cotunnite-type europium(II) fluoride | r²SCAN | elastic shear modulus: 27 GPa | modulus of elasticity in tension: 73 GPa [experiment: EuF2 (fluorite, Fm-3m): shear modulus 30.81 GPa (300 K, Hill average, ultrasonic pulse)]
RbAgCuVTe4 [Ama2] | r²SCAN | elastic shear modulus: 6 GPa | modulus of elasticity in tension: 17 GPa
SrCaBe4Al4N8 [P4/m] | r²SCAN | elastic shear modulus: 125 GPa | modulus of elasticity in tension: 303 GPa
Na2MgSnSi4O12 [P2/c] | r²SCAN | elastic shear modulus: 66 GPa | modulus of elasticity in tension: 164 GPa